Calculated properties

- HfV3B4 (Pmm2): r2SCAN meta-GGA B–B nearest-neighbor distance 1.77 Å, V–B nearest-neighbor distance 2.23 Å, Hf–B nearest-neighbor distance 2.40 Å